## CaAg₈Zn₄ [I4/mmm]
r²SCAN results
R at λ = 450 nm: 78 %
R at λ = 550 nm: 81 %
R at λ = 633 nm: 81 %
R at λ = 650 nm: 82 %

## Sc2IrAu [P4/mmm]
r²SCAN results
R at λ = 450 nm: 31 %
R at λ = 550 nm: 40 %
R at λ = 633 nm: 52 %
R at λ = 650 nm: 54 %

## ScNbW4 [F-43m]
r²SCAN results
R at λ = 450 nm: 60 %
R at λ = 550 nm: 61 %
R at λ = 633 nm: 58 %
R at λ = 650 nm: 59 %

## Y₃AgCd₃Ga₂ [P6̄2m]
r²SCAN results
R at λ = 450 nm: 56 %
R at λ = 550 nm: 54 %
R at λ = 633 nm: 52 %
R at λ = 650 nm: 52 %

## NbNiSn [F4̄3m]
r²SCAN results
R at λ = 450 nm: 55 %
R at λ = 550 nm: 61 %
R at λ = 633 nm: 53 %
R at λ = 650 nm: 51 %

## BaMgGa₄ [P6/mmm]
r²SCAN results
R at λ = 450 nm: 63 %
R at λ = 550 nm: 61 %
R at λ = 633 nm: 62 %
R at λ = 650 nm: 62 %

## SrMg6Ge2 [P4/mmm]
r²SCAN results
R at λ = 450 nm: 68 %
R at λ = 550 nm: 68 %
R at λ = 633 nm: 65 %
R at λ = 650 nm: 63 %

## La₄BiTe₃ [Cmmm]
r2SCAN+rVV10 results
R at λ = 450 nm: 28 %
R at λ = 550 nm: 23 %
R at λ = 633 nm: 24 %
R at λ = 650 nm: 23 %

## KHf₂Te₄ [C2/m]
r2SCAN+rVV10 results
R at λ = 450 nm: 18 %
R at λ = 550 nm: 27 %
R at λ = 633 nm: 34 %
R at λ = 650 nm: 36 %

## AuZn₂Ga [P2₁/m]
r²SCAN results
R at λ = 450 nm: 72 %
R at λ = 550 nm: 70 %
R at λ = 633 nm: 69 %
R at λ = 650 nm: 69 %

## Ca₂IrB [R3m]
r2SCAN+rVV10 results
R at λ = 450 nm: 47 %
R at λ = 550 nm: 39 %
R at λ = 633 nm: 36 %
R at λ = 650 nm: 41 %

## Y₂IrAg [Fm3̄m]
r²SCAN results
R at λ = 450 nm: 38 %
R at λ = 550 nm: 39 %
R at λ = 633 nm: 44 %
R at λ = 650 nm: 45 %

## Sr₄Pt₃Ge [Pmm2]
r²SCAN results
R at λ = 450 nm: 42 %
R at λ = 550 nm: 44 %
R at λ = 633 nm: 41 %
R at λ = 650 nm: 42 %

## CoNi2AgN [P4/mmm]
r²SCAN results
R at λ = 450 nm: 40 %
R at λ = 550 nm: 43 %
R at λ = 633 nm: 49 %
R at λ = 650 nm: 50 %

## Hf₂TiInC [P4/mmm]
r²SCAN results
R at λ = 450 nm: 52 %
R at λ = 550 nm: 48 %
R at λ = 633 nm: 42 %
R at λ = 650 nm: 41 %

## Zr₂Rh₅Ga [Pbam]
r²SCAN results
R at λ = 450 nm: 56 %
R at λ = 550 nm: 55 %
R at λ = 633 nm: 53 %
R at λ = 650 nm: 53 %

## CaAg₉Sn₂ [R3̄m]
r²SCAN results
R at λ = 450 nm: 59 %
R at λ = 550 nm: 75 %
R at λ = 633 nm: 79 %
R at λ = 650 nm: 79 %

## Nb₃Te₂ [P2₁/m]
r²SCAN results
R at λ = 450 nm: 47 %
R at λ = 550 nm: 49 %
R at λ = 633 nm: 50 %
R at λ = 650 nm: 50 %

## YPS [Pnma]
r²SCAN results
R at λ = 450 nm: 36 %
R at λ = 550 nm: 35 %
R at λ = 633 nm: 34 %
R at λ = 650 nm: 34 %

## SrCa2Mg2Ga2 [R-3m]
r²SCAN results
R at λ = 450 nm: 53 %
R at λ = 550 nm: 55 %
R at λ = 633 nm: 57 %
R at λ = 650 nm: 59 %

## Th₂Ru₂Tl [Cmmm]
r²SCAN results
R at λ = 450 nm: 53 %
R at λ = 550 nm: 52 %
R at λ = 633 nm: 51 %
R at λ = 650 nm: 52 %

## ScZnAl₂ [Ama2]
r²SCAN results
R at λ = 450 nm: 54 %
R at λ = 550 nm: 58 %
R at λ = 633 nm: 60 %
R at λ = 650 nm: 59 %

## LaYPd3 [Cmcm]
r²SCAN results
R at λ = 450 nm: 50 %
R at λ = 550 nm: 47 %
R at λ = 633 nm: 44 %
R at λ = 650 nm: 44 %

## Ba₃Ni₇B₂ [R3̄m]
r²SCAN results
R at λ = 450 nm: 50 %
R at λ = 550 nm: 51 %
R at λ = 633 nm: 51 %
R at λ = 650 nm: 51 %